## (100)-oriented monoclinic Pb2 Pd1 Sn2 surface (P2/c), slab thickness = 6.0 Å
DFT (PBE) results
remark: doubtful
electronic DOS in a window of about ±0.2 eV centered on the Fermi energy: 0.403 states/eV per atom